Computed values

* the gas-phase ligand exchange ZrF4 + Zn(C2H5)2 → Zr(C2H5)F3 + Zn(C2H5)F: ωB97M-V//ωB97X-D3(BJ) (remark: not checked against measurements) reaction enthalpy at 298 K 102.6 kJ/mol, Gibbs energy of reaction at 100 °C and 1 bar 94.6 kJ/mol, Gibbs energy of reaction at 200 °C and 1 bar 92.6 kJ/mol, Gibbs energy of reaction at 300 °C and 1 bar 90.7 kJ/mol, Gibbs energy of reaction at 400 °C and 1 bar 88.7 kJ/mol
* gas-phase reaction B(OtBu)3 → B(OH)(OtBu)2 + Me2C=CH2: ωB97M(2)//PBE0-D3(BJ) (remark: not checked against measurements) reaction enthalpy at 298 K 60.8 kJ/mol
* the gas-phase reaction Si(OiPr)4 + NH3 → Si(NH2)(OiPr)3 + iPrOH: CCSD(T)//PBE0-D3(BJ) (remark: not checked against measurements) reaction enthalpy at 298 K 58.5 kJ/mol
* the gas-phase reaction CH3I → CH3 + I: ωB97M-V//PBE0-D3(BJ) reaction enthalpy at 298 K 225.7 kJ/mol
* gas-phase reaction CH2CHCHCH2 → CH2CCCH2 + H2: optB88-vdW//PBE0-D3(BJ) (remark: not checked against measurements) reaction enthalpy at 298 K 179.6 kJ/mol
* ligand redistribution MoI₄(g) + Si₂H₆(g) → MoHI₃(g) + SiH₃SiH₂I(g): ωB97M-V//ωB97X-D3(BJ) (remark: not checked against measurements) reaction enthalpy at 298 K 39.4 kJ/mol, Gibbs energy of reaction at 100 °C and 1 bar 24.4 kJ/mol, Gibbs energy of reaction at 200 °C and 1 bar 19.8 kJ/mol, Gibbs energy of reaction at 300 °C and 1 bar 15.0 kJ/mol, Gibbs energy of reaction at 400 °C and 1 bar 10.1 kJ/mol
* gas-phase reaction GaH2(iBu) → GaH3 + Me2C=CH2: ωB97M-V//PBE0-D3(BJ) (remark: not checked against measurements) reaction enthalpy at 298 K 93.3 kJ/mol, Gibbs energy of reaction at 298 K and 1 bar 50 kJ/mol, Gibbs energy of reaction at 500 K and 1 bar 20 kJ/mol, Gibbs energy of reaction at 700 K and 1 bar -9 kJ/mol
* gas-phase reaction between RuCl₄ and SiCl₃ yielding RuCl₃ and SiCl₄ by abstraction: PW6B95-D3(BJ)//ωB97X-D3(BJ) (remark: the same calculation in ωB97M-V missed its lab check on transition metals' reaction enthalpies; a ground state's spin is unsure) reaction enthalpy at 298 K -204.9 kJ/mol
* the gas-phase reaction ZrCl3 → ZrCl2 + Cl: r²SCAN+rVV10//PBE0-D3(BJ) (remark: not checked against measurements; a ground state's spin is unsure) reaction enthalpy at 298 K 514.4 kJ/mol
* gas-phase reaction GaH3 → GaH + H2: ωB97M-V//PBE0-D3(BJ) (remark: not checked against measurements) reaction enthalpy at 298 K 69.0 kJ/mol, Gibbs energy of reaction at 298 K and 1 bar 36 kJ/mol, Gibbs energy of reaction at 500 K and 1 bar 12 kJ/mol, Gibbs energy of reaction at 700 K and 1 bar -12 kJ/mol
* gas-phase reaction CH3N(CH3)CH2CHNCH3 → HN(CH3)2 + CH2CHNCH2: r²SCAN+rVV10//PBE0-D3(BJ) (remark: not checked against measurements) reaction enthalpy at 298 K 84.9 kJ/mol
* gas-phase reaction N2H4 → 2 NH2: ωB97M-V//PBE0-D3(BJ) (remark: not checked against measurements) reaction enthalpy at 298 K 278.0 kJ/mol
* the gas-phase oxidative addition Ni(CO)3 + H2O → NiH(OH)(CO)3: ωB97M-V//ωB97X-D3(BJ) (remark: this method missed its lab check on transition metals' reaction enthalpies) reaction enthalpy at 298 K 128.0 kJ/mol, Gibbs energy of reaction at 100 °C and 1 bar 175.0 kJ/mol, Gibbs energy of reaction at 200 °C and 1 bar 188.0 kJ/mol, Gibbs energy of reaction at 300 °C and 1 bar 200.8 kJ/mol, Gibbs energy of reaction at 400 °C and 1 bar 213.5 kJ/mol
* gas-phase reaction Co(EtCp)2 → Co + [CH3][CH2][C]1[CH][CH][CH][CH]1[CH]1[CH][CH][CH][C]1[CH2][CH3]: r²SCAN+rVV10//PBE0-D3(BJ) (remark: not checked against measurements; a ground state's spin is unsure) reaction enthalpy at 298 K 491.1 kJ/mol
* gas-phase reaction B(OtBu)3 + NH3 → B(NH2)(OtBu)2 + tBuOH: CCSD(T)//PBE0-D3(BJ) (remark: not checked against measurements) reaction enthalpy at 298 K 42.8 kJ/mol
* gas-phase reaction RuO4 + Si(OH)2(OSiH3)2 → RuO3(OSi(OH)(OSiH3)2)(OH), second reactant: a molecular model of a geminal silanol; surface modeled: silica: PBE0-D3(BJ)//ωB97X-D3(BJ) (remark: not checked against measurements; a species has a lower, rearranged form) reaction enthalpy at 298 K 98.6 kJ/mol
* gas-phase oxidative addition of SiH₂Cl₂ to Ru(CO)₃ to form Ru(SiH₂Cl)Cl(CO)₃: r²SCAN-D4//ωB97X-D3(BJ) (remark: the same calculation in ωB97M-V missed its lab check on transition metals' reaction enthalpies) reaction enthalpy at 298 K -172.1 kJ/mol
* gas-phase silylation WH2Cp2 + SiH4 → WH(SiH3)Cp2 + H2: PW6B95-D3(BJ)//ωB97X-D3(BJ) (remark: not checked against measurements) reaction enthalpy at 298 K -26.9 kJ/mol
* gas-phase reaction Al(CH3)3 → Al(CH2)(CH3) + CH4: ωB97M-V//PBE0-D3(BJ) in PySCF (remark: not checked against measurements) reaction enthalpy at 298 K 261.8 kJ/mol
* the gas-phase reaction ZrF4 + NH3 → ZrF3(NH2) + HF: PBE0-D3(BJ) (remark: not checked against measurements) reaction enthalpy at 298 K 108.0 kJ/mol, reaction entropy at 298 K and 1 bar 32 J/(mol K)
* the gas-phase reaction Zn(OEt)2 + NH3 → Zn(NH2)(OEt) + EtOH: PBE0-D3(BJ) (remark: not checked against measurements) reaction enthalpy at 298 K 14.6 kJ/mol, reaction entropy at 298 K and 1 bar 29 J/(mol K)
* gas-phase oxidative addition of CH₄ to PtCl₂(CO) to form PtH(CH₃)Cl₂(CO): PW6B95-D3(BJ)//ωB97X-D3(BJ) (remark: the same calculation in ωB97M-V missed its lab check on transition metals' reaction enthalpies; a species has a lower, rearranged form) reaction enthalpy at 298 K 47.7 kJ/mol
* gas-phase oxidative addition Rh(EtCp) + SiH4 → RhH(EtCp)(SiH3): r²SCAN-D4//ωB97X-D3(BJ) (remark: the same calculation in ωB97M-V missed its lab check on transition metals' reaction enthalpies) reaction enthalpy at 298 K -244.5 kJ/mol
* gas-phase reaction SiH3(NSi2H6) + HF → SiH2F(NSi2H6) + H2, NSi2H6: disilylamido: ωB97M(2)//PBE0-D3(BJ) reaction enthalpy at 298 K -136.1 kJ/mol
* gas-phase reaction SiH3F → SiHF + H2: r²SCAN-D4//PBE0-D3(BJ) (remark: not checked against measurements) reaction enthalpy at 298 K 217.9 kJ/mol
* gas-phase reaction SiCl3(CH2CH2CH3) + Si(NH2)(OSiH3)3 → Si(OSiH3)3(NHSiCl2(CH2CH2CH3)) + HCl, second reactant: a molecular model of an amino group on oxide; surface modeled: silicon oxynitride: ωB97M-V//ωB97X-D3(BJ) (remark: not checked against measurements) reaction enthalpy at 298 K 3.0 kJ/mol, Gibbs energy of reaction at 100 °C and 1 bar 27.1 kJ/mol, Gibbs energy of reaction at 200 °C and 1 bar 34.1 kJ/mol, Gibbs energy of reaction at 300 °C and 1 bar 41.0 kJ/mol, Gibbs energy of reaction at 400 °C and 1 bar 47.9 kJ/mol
* the gas-phase reaction CH2CCHC(CH2)OH → CH2C(OH)CHCCH + H: ωB97M(2)//PBE0-D3(BJ) (remark: not checked against measurements) reaction enthalpy at 298 K 347.5 kJ/mol
* gas-phase reaction SnH3(NHMe) → SnH4 + HN=CH2: r²SCAN-D4//PBE0-D3(BJ) (remark: not checked against measurements) reaction enthalpy at 298 K 96.7 kJ/mol
* gas-phase addition reaction of MoO₂Br₂ with H₂ giving Mo(OH)₂Br₂: PBE0-D3(BJ)//ωB97X-D3(BJ) (remark: not checked against measurements) reaction enthalpy at 298 K -1.5 kJ/mol
* gas-phase reaction InMe2(vinyl) → InHMe2 + C2H2: ωB97M(2)//PBE0-D3(BJ) (remark: not checked against measurements) reaction enthalpy at 298 K 155.7 kJ/mol
* the gas-phase reaction MoOI3 → MoI3 + O: CCSD(T)//PBE0-D3(BJ) (remark: not checked against measurements) reaction enthalpy at 298 K 599.3 kJ/mol
* the gas-phase ligand exchange Zn(CH3)2 + AlH3 → ZnH(CH3) + AlH2(CH3): PBE0-D3(BJ)//ωB97X-D3(BJ) (remark: not checked against measurements) reaction enthalpy at 298 K -17.4 kJ/mol